Computed values

classical Monte Carlo in a field (on HSE06's couplings and r²SCAN+U's moments) run on nickel palladium fluoride (NiPdF6) (R-3) finished: peak magnitude of ΔS_M per unit volume for μ₀ΔH = 5 T = 96.8 mJ/(cm³ K), maximum magnetocaloric entropy change per unit mass at 5 T = 19.6 J/(kg K)